DFT results

demicheleite-(I) (BiSI) (space group Pnma) | r²SCAN+rVV10 | 11 component of the elastic stiffness tensor in Voigt notation: 36.3 GPa | 12 component of the elastic stiffness tensor in Voigt notation: 11.8 GPa | 13 component of the elastic stiffness tensor in Voigt notation: 10.5 GPa | 22 component of the elastic stiffness tensor in Voigt notation: 61.5 GPa | 23 component of the elastic stiffness tensor in Voigt notation: 19.4 GPa | 33 component of the elastic stiffness tensor in Voigt notation: 29.3 GPa
KIn2Sn2Cl7 (space group No. 44) | r²SCAN+rVV10 shifted to the HSE06 gap | n (E ∥ a, λ = 589 nm): 2.42 | RI at 589 nm (along b): 2.36 | c-axis refractive index at 589 nm: 2.40
Ca2Pt4Ga3Ge (space group P-4m2) | DFT-r2SCAN | absorption cross section per particle volume (C_abs/V) for a small sphere immersed in water, 400 to 700 nm: 26 μm²/μm³ | absorption cross section per particle volume (C_abs/V) for a small sphere immersed in water, 700 to 1350 nm: 3.8 μm²/μm³
CsCl-type ScIr | DFT-r2SCAN | DOS(E_F): 0.19 per eV per atom
LaMgCu4 (space group No. 216) | DFT-r2SCAN | unscreened Drude plasma frequency ħω_p: 4.19 eV | lowest plasmon excitation energy: 11.84 eV | quasi-static Q_LSPR (−ε_1/ε_2) at 633 nm: 0.54 | solar absorptivity of the opaque material: 38 % | luminous transmittance T_lum for a 10 nm thin film: 30 % | absorptive part ε_2 of the interband dielectric function averaged from 800 to 2500 nm: 45
Mg6Ga8Al (space group No. 148) | DFT-r2SCAN | reflectance at a wavelength of 450 nm: 75 % | reflectance at a wavelength of 550 nm: 81 % | reflectance at a wavelength of 633 nm: 83 % | reflectance at a wavelength of 650 nm: 84 %
Au2SnSb (space group No. 47) | DFT-r2SCAN | reflection dip wavelength λ_dip: 640 nm | dip reflectivity R_dip: 77 %
Ti6CuAl5 (space group No. 65) | DFT-r2SCAN | electric field gradient V_zz at Cu: -4.40 ×10²¹ V/m² | quadrupole asymmetry parameter for copper: 0.13 | abs(C_Q) for Cu: 23.4 MHz | highest zero-field quadrupole resonance frequency of the Cu nuclei: 11.7 MHz
Ti3TaMn8 (space group P3m1) | DFT-r2SCAN | volume dependence of the magnetic moment, ∂ln m/∂ln V: 1.96 | incompressibility K: 92.7 GPa
LaYCuZn (space group F-43m) | DFT-r2SCAN | average Bader charge of La: 1.17 e | average Bader charge of Y: 1.48 e | average Bader charge of Cu: -1.34 e | average Bader charge of Zn: -1.31 e
C4H11GaN2S2 (space group No. 14) | r²SCAN+rVV10 | 44 component of the elastic stiffness tensor in Voigt notation: 9.6 GPa | 55 component of the elastic stiffness tensor in Voigt notation: 7.3 GPa | 66 component of the elastic stiffness tensor in Voigt notation: 6.8 GPa | 15 component of the elastic stiffness tensor in Voigt notation: 0.6 GPa | 25 component of the elastic stiffness tensor in Voigt notation: -0.9 GPa | 35 component of the elastic stiffness tensor in Voigt notation: 0.0 GPa
Ru2AlP (space group No. 63) | DFT-r2SCAN | Ru–P nearest-neighbor distance: 2.35 angstrom | Ru–Al nearest-neighbor distance: 2.62 angstrom